| Compound | Space group | Case | Functional | Remark | Result |
|---|---|---|---|---|---|
| YTaN2O | No. 46 | - | LDA | doubtful: it includes the strain energy of another functional's geometry | formation enthalpy -2.3 eV atom⁻¹ |
| LaCuAl3 | No. 42 | - | MACE-MPA-0 (machine-learned potential) | - | V/N 20 Å^3/atom |
| Cs2GeSb2 | No. 15 | Pb dopant on a Ge site, 1-in-6 replacement | HSE06 | doubtful: it includes the strain energy of another functional's geometry | energy of substitution 0.3 eV |
| SrO4Cl2 | - | neutral vacant O site in a sheet, supercell size: 28 atoms, reference: pure elements | SCAN | doubtful: it includes the strain energy of another functional's geometry | formation energy E_f 0.4 eV |
| Ga3P2As | Pmn21 | Si substituting for As, 1 in 4 | PBEsol | - | calculated widest band gap in the vicinity of the Fermi level 0.749 eV; calculated E_LUMO − E_HOMO 0.000 eV |
| AuAl | No. 62 | (010) facet, film 3.5 angstroms in thickness | LDA+SOC | doubtful | electronic density of states near the Fermi level (within about 0.2 eV) 0.405 states/eV per atom |
| Ti8Mn2Co3Rh3 | No. 139 | - | MS0 | doubtful: it includes the strain energy of another functional's geometry | formation enthalpy -0.7 eV atom⁻¹ |
| ordered ZrIBr0.5Cl0.5 | No. 1 | - | HSE06+D3(BJ) | - | orientationally averaged effective hole mass (harmonic average) 0.947 mₑ; formation energy referenced to the Cm phases of ZrICl and ZrIBr 2.349 meV/atom |
| SrZn2In | R3m | - | r2SCAN+SOC | - | formation enthalpy -0.3 eV atom⁻¹ |
| HfAsP | P4/nmm | (100) surface, 14.3 Å film | LDA | - | vacuum work function 4.6 eV |
| Bi2Sb4SeTe8 | No. 8 | 2D form, 1 layer thick | rVV10 | doubtful | E_vac − E_CBM 4.6 eV |
| MgY4In3 | No. 139 | (100) facet, film 7.9 angstroms in thickness | N12 | - | vacuum work function 3.4 eV |
| Ca2LaIr | Pnma | (010) surface, 14.4 Å film | r²SCAN | - | calculated band gap 0.0 eV |
| Ru2Ni3Cu2 | No. 166 | - | PBEsol+DMFT | - | largest screened d-shell local moment in the paramagnetic phase 0.345 μ_B; largest instantaneous d-shell moment m_inst 1.577 μ_B; quasiparticle mass enhancement factor m*/mb 1.954 |
| ReFeP | No. 62 | (010) facet, film 5.6 angstroms in thickness | LDA | - | vacuum work function 4.9 eV |
| La3Fe2Sn7 | No. 10 | Y dopant on a La site (next to 4 Fe and 10 Sn), 1-in-6 replacement | WC | doubtful: it includes the strain energy of another functional's geometry | energy of substitution 0.5 eV |
| PdNiF2 | No. 166 | (11-20) facet, film 7.1 angstroms in thickness | PBEsol | - | magnetization M 0.4 μB/atom |
| K2FeC4O4 | Fddd | Os substituting for Fe, 1 in 4 | BLYP | - | calculated widest band gap in the vicinity of the Fermi level 2.954 eV; calculated E_LUMO − E_HOMO 2.954 eV |
| FeTi2O5 | Cmcm | (001) surface, 15.0 Å film | HSE06 | - | maximum local spin moment 3.554 μ_B |
| Cd2ZnSSe2 | No. 6 | Br dopant on a Se site (site 3 of 4), 1-in-8 replacement | PET-OMat-S (machine-learned potential) | - | energy of substitution 0.3 eV |
| HfTa2Te6 | No. 12 | - | LDA | doubtful: it includes the strain energy of another functional's geometry | formation enthalpy -0.5 eV atom⁻¹ |
| Ba2RhPdGa | No. 129 | - | PBEsol+DMFT | - | largest screened d-shell local moment in the paramagnetic phase 0.024 μ_B; largest instantaneous d-shell moment m_inst 1.119 μ_B; quasiparticle mass enhancement factor m*/mb 1.026 |
| CrAl | No. 74 | (110) facet, film 8.6 angstroms in thickness | LDA | doubtful | magnetization M 0.3 μB/atom |
| wolframite-type ZnMoO4 | - | P dopant on a Zn site, 1-in-4 replacement | PBEsol | doubtful: it relaxed to a cell whose proportions differ from the given one's by over 8% | total spin moment per cell 3 μ_B; maximum local spin moment 0.814 μ_B |